{"compound": "Sb4Se3Te3", "space_group": "Cm, #8", "system": "isolated sheet, 1 layer", "method": "PBE+D3(BJ)", "average distance from each atom to its closest neighbor [Å]": 2.873, "thickness excluding van der Waals radii [Å]": 7.375, "unit-cell parameter a [Å]": 4.120, "cell length b [Å]": 7.133}
{"compound": "In4Sn (010)", "space_group": "C2/m, #12", "system": "3.6 Å film", "method": "DFT-PBE", "average distance from each atom to its closest neighbor [Å]": 3.123, "slab thickness d between the centres of the outermost atoms [Å]": 1.645, "shortest interatomic distance d_min [Å]": 3.103}
{"compound": "α-Sr2VO4 (001)", "space_group": "I4/mmm, #139", "system": "12.8 Å film", "method": "DFT-PBE", "average distance from each atom to its closest neighbor [Å]": 2.129, "slab thickness d between the centres of the outermost atoms [Å]": 10.38, "shortest interatomic distance d_min [Å]": 1.915}
{"compound": "La2Cu2In (101)", "space_group": "P4/mbm, #127", "system": "5.3 Å film", "method": "DFT-PBE", "average distance from each atom to its closest neighbor [Å]": 2.740, "slab thickness d between the centres of the outermost atoms [Å]": 4.148, "shortest interatomic distance d_min [Å]": 2.521}